Calculated properties

Calculations on GdCuAl [P-62m] with r²SCAN yield a crystal density of 7.11 g cm⁻³, a signed distance to the hull of all other phases (positive above) of -40 meV per atom, a cohesive energy per atom of 4.28 eV atom⁻¹ and a DOS(E_F) of 0.51 per eV per atom.

With r2SCAN+rVV10, we obtain for Pt₃Rb₂Se₄ [Fddd] a magnetic moment of 0.0 μ_B/atom.